amorphous InGaZnO4 of low density (4.75 g/cm³), Zn atom (bonded to 4 O; 2.98 Å from the defect) at an O vacancy holding two H (charge +2; as one H on metal and a hydroxyl; the missing O was bonded to 2 In and 1 Zn; nearest metals In at 2.0 Å, Zn at 2.5 Å, Zn at 2.8 Å, Zn at 3.7 Å and Ga at 4.0 Å) / LAK on r2SCAN geometries (remark: such values missed their lab check; a learned potential made the glass; includes a lasting rearrangement of the glass) / nuclear quadrupole coupling constant C_Q of ⁶⁷Zn: 20.4 MHz
amorphous InGaZnO_x (In/Ga/Zn molar ratio 5/1/6), Zn atom (bonded to 4 O; 3.13 Å from the defect) at an O vacancy (charge +2; the missing O was bonded to 3 In and 1 Zn; nearest metals In at 2.4 Å, In at 2.5 Å, Zn at 2.7 Å, In at 2.9 Å and Zn at 3.1 Å) / HSE06 on r2SCAN geometries (remark: such values missed their lab check; a learned potential made the glass) / nuclear quadrupole coupling constant C_Q of ⁶⁷Zn: 16.4 MHz
amorphous In-Zn oxide (In:Zn = 1:1), Zn atom (bonded to 4 O; 3.47 Å from the defect) at interstitial H (charge -1; as a hydroxyl; nearest metals Zn at 2.4 Å, Zn at 2.6 Å, Zn at 2.7 Å, Zn at 2.7 Å and Zn at 2.9 Å) / LAK on r2SCAN geometries (remark: such values missed their lab check; a learned potential made the glass; it may ionize in a larger cell; metals trap two of the electrons, and in HSE06 such forms are almost never as stable as charge +1; includes a lasting rearrangement of the glass) / nuclear quadrupole coupling constant C_Q of ⁶⁷Zn: -31.5 MHz
amorphous In-Ga-Zn oxide (In:Ga:Zn = 1:3:2), Zn atom (bonded to 4 O; 3.76 Å from the defect) at an O vacancy (charge +2; the missing O was bonded to 1 Ga and 2 Zn; nearest metals Zn at 2.4 Å, Zn at 2.6 Å, Ga at 2.8 Å, Ga at 3.4 Å and Ga at 3.4 Å) / r2SCAN (remark: such values missed their lab check; a learned potential made the glass) / nuclear quadrupole coupling constant C_Q of ⁶⁷Zn: 21.6 MHz / quadrupole asymmetry parameter η: 0.69
amorphous InGaZnO_x (In/Ga/Zn molar ratio 2/1/1), Zn atom (bonded to 4 O at 1.89 to 2.05 Å), defect-free quenched configuration #3 / r2SCAN (remark: such values missed their lab check; a learned potential made the glass) / nuclear quadrupole coupling constant C_Q of ⁶⁷Zn: -11.4 MHz / quadrupole asymmetry parameter η: 0.25
amorphous In-Zn oxide (In:Zn = 1:2), Zn atom (bonded to 4 O; 3.05 Å from the defect) at interstitial H (charge -1; as H on metal; nearest metals Zn at 1.5 Å, In at 2.2 Å, Zn at 2.5 Å, In at 2.6 Å and Zn at 2.8 Å) / r2SCAN (remark: such values missed their lab check; a learned potential made the glass; usually not the lowest form at this charge; includes a lasting rearrangement of the glass) / nuclear quadrupole coupling constant C_Q of ⁶⁷Zn: 11.2 MHz / quadrupole asymmetry parameter η: 0.59
a-InZnO (In:Zn = 1:3), Zn atom (bonded to 4 O; 2.33 Å from the defect) at interstitial H (charge +1; as a hydroxyl; nearest metals Zn at 2.3 Å, In at 2.7 Å, Zn at 2.7 Å, Zn at 2.8 Å and In at 2.8 Å) / r2SCAN (remark: such values missed their lab check; a learned potential made the glass) / nuclear quadrupole coupling constant C_Q of ⁶⁷Zn: 27.4 MHz / quadrupole asymmetry parameter η: 0.41
amorphous In-Ga-Zn oxide (In:Ga:Zn = 3:1:2), Zn atom (bonded to 4 O; 3.04 Å from the defect) at interstitial H (charge -1; as a hydroxyl; nearest metals Zn at 2.4 Å, Zn at 2.4 Å, Zn at 2.5 Å, In at 2.8 Å and In at 2.9 Å) / r2SCAN (remark: such values missed their lab check; a learned potential made the glass; metals trap two of the electrons, and in HSE06 such forms are almost never as stable as charge +1; the sign means little, as η is near 1) / nuclear quadrupole coupling constant C_Q of ⁶⁷Zn: -15.2 MHz / quadrupole asymmetry parameter η: 0.93
amorphous InGaZnO_x (In/Ga/Zn molar ratio 1/3/6), Zn atom (bonded to 5 O; 3.06 Å from the defect) at interstitial H (charge -1; as H on metal; nearest metals Ga at 1.6 Å, Ga at 2.3 Å, Zn at 2.6 Å, Zn at 3.1 Å and Zn at 3.3 Å) / HSE06 on r2SCAN geometries (remark: such values missed their lab check; a learned potential made the glass; usually not the lowest form at this charge) / nuclear quadrupole coupling constant C_Q of ⁶⁷Zn: 21.5 MHz
amorphous InGaZnO_x (In/Ga/Zn molar ratio 2/2/1), Zn atom (bonded to 5 O; 2.91 Å from the defect) at interstitial H (charge -1; as a hydroxyl; nearest metals Ga at 2.3 Å, Ga at 2.8 Å, In at 2.9 Å, Zn at 2.9 Å and In at 3.3 Å) / r2SCAN (remark: such values missed their lab check; a learned potential made the glass; metals trap two of the electrons, and in HSE06 such forms are almost never as stable as charge +1; includes a lasting rearrangement of the glass) / nuclear quadrupole coupling constant C_Q of ⁶⁷Zn: -20.1 MHz / quadrupole asymmetry parameter η: 0.89
amorphous InGaZnO_x (In/Ga/Zn molar ratio 1/4/1), Zn atom (bonded to 5 O; 3.14 Å from the defect) at an O vacancy holding one H (charge +1; as H on metal; the missing O was bonded to 3 Ga; nearest metals Ga at 1.8 Å, Ga at 2.0 Å, Ga at 2.2 Å, Ga at 3.1 Å and Zn at 3.1 Å) / LAK on r2SCAN geometries (remark: such values missed their lab check; a learned potential made the glass; the sign means little, as η is near 1) / nuclear quadrupole coupling constant C_Q of ⁶⁷Zn: -16.1 MHz
amorphous InGaZnO_x (In/Ga/Zn molar ratio 2/1/2), Zn atom (bonded to 4 O; 3.47 Å from the defect) at an O vacancy holding two H (charge 0; as two H on metals; the missing O was bonded to 2 In and 2 Zn; nearest metals In at 2.2 Å, In at 2.2 Å, Zn at 2.6 Å, Zn at 3.1 Å and In at 3.7 Å) / LAK on r2SCAN geometries (remark: such values missed their lab check; a learned potential made the glass) / nuclear quadrupole coupling constant C_Q of ⁶⁷Zn: -23.3 MHz